Calculations on cubic CaZrO3 (Pm-3m) with r2SCAN0 yield a computed minimum vertical gap between the valence and conduction bands of 6.52 eV.